According to DFT-r2SCAN, Au(Zn) in Na₂CaZn₂O₄ (C2/m, no. 12) (substituted fraction x = 1/6) has a net spin moment of the cell of 1 μB and a largest spin moment on one atom of 0.218 μB. According to mBEEF, neutral Va(Li) in NaLiMnS₂ (P1, no. 1) (cell size N_atoms = 30) (remark: doubtful) has a net spin moment of the cell of 0.403 μB and a largest spin moment on one atom of 4.328 μB. According to DD-PBE0, Cl substituting for O (next to 2 Al, 1 Fe and 1 Mg) in MgFeAlO4 (Imma) (1 in 16) has a net spin moment of the cell of 1 μB and a largest spin moment on one atom of 4.164 μB. According to DFT (LDA), Ba3Mn3Zn3Se8S (Cm) (far pair) (remark: not the ground state) has a net spin moment of the cell of 30 μB and a largest spin moment on one atom of 4.562 μB. At the DFT-PBEsol level, K substituting for Rb in RbMgCrF6 (P312) (25% K) shows a net spin moment of the cell of 12 μB and a largest spin moment on one atom of 2.506 μB. According to rVV10, Mn substituting for Hf in 1T-HfS2 (P-3m1) (1 in 9) has a net spin moment of the cell of 3 μB and a largest spin moment on one atom of 2.879 μB. At the r²SCAN+rVV10 level, neutral Va(Te) in CoTeBr (Cm, no. 8) (cell size N_atoms = 36) (remark: doubtful) shows a net spin moment of the cell of 4 μB and a largest spin moment on one atom of 1.692 μB. According to DFT (LDA), P(O) (2-fold site) in weberite Ca₂Sb₂O₇ (substituted fraction x = 1/28) has a net spin moment of the cell of 1 μB and a largest spin moment on one atom of 0.767 μB.